- (110) NiFe2 surface (space group I4/mmm), 8.8 Å thick film: PBEsol magnetic moment per atom 2.02 μB/atom
- (010) NiFeB surface (space group Ima2), 10.0 Å thick film: LDA magnetic moment per atom 0.84 μB/atom
- (110) ZnMn surface (space group Pm-3m), 17.0 Å thick film: PBE (remark: not the ground state) magnetic moment per atom 1.54 μB/atom
- NiFe, (101) film, about 10 Å thick ({111} on the underlying cubic axes): r²SCAN magnetic moment per atom 1.79 μB/atom
- EuTe (space group Fm-3m), (001) surface, 9.6 Å film: revPBE magnetic moment per atom 3.50 μB/atom
- (001) Au2Mn surface (space group I4/mmm), 8.7 Å thick film: r²SCAN magnetic moment per atom 1.52 μB/atom
- (0001) Cd2EuAs2 surface (space group P-3m1), 7.1 Å thick film: r²SCAN magnetic moment per atom 1.40 μB/atom
- V2CB, slab model of the (110) surface, roughly 8 Å in thickness, a {100} face of the cubic parent, outermost vanadium substituted with chromium: LDA magnetic moment per atom 0.00 μB/atom